Calculated properties

With LDA on r²SCAN+rVV10 geometries, we obtain for an unsupported 6-cation-layer ZrO<sub>2</sub> (101) slab cleaved from the tetragonal P42/nmc phase (indexed on a 3.6 × 3.6 × 5.2 Å cell, with 2 H2O taken up on each face, doped with 1 Ge for Zr per 45 Å² cell, dopants in the middle layers) (remark: not checked against measurements) a solution energy (taking up rutile GeO2 and giving off monoclinic ZrO2) of 0.357 eV per Ge. Calculations on a slab model of the orthorhombic Pca21 Hf<sub>0.5</sub>Zr<sub>0.5</sub>O<sub>2</sub> (010) surface (free-standing, 6 cation layers) (polar axis c, Hf and Zr in alternate planes, 2×1 cell, bare, doped with 1 Ge for Hf per 53 Å² cell, dopants in the outermost cation layer) with PBEsol on r²SCAN+rVV10 geometries (remark: not checked against measurements) yield a solution energy (taking up rutile GeO2 and giving off monoclinic HfO2) of -0.324 eV per Ge and a change on doping in the vacuum-level step (face near the dopants minus far face) of -0.23 eV.